According to r2SCAN+rVV10, As3 Si1 Ta4 [Pmm2, orthorhombic] has a density of 11.87 g/cm³, an energy above competing phases of 115 meV/atom, a cohesive energy of 6.42 eV/atom and a states at Fermi level of 0.41 per eV per atom.